We ran MACE-MPA-0 (machine-learned potential) on Sc₃Mn₂Zn (P4/mmm) and found that its arithmetic mean of the Voigt and Reuss shear moduli is 31.58 GPa, its VRH Young's modulus is 80.22 GPa, its C11 is 81.83 GPa, its C12 is 33.28 GPa, its C13 is 54.42 GPa and its C33 is 84.41 GPa.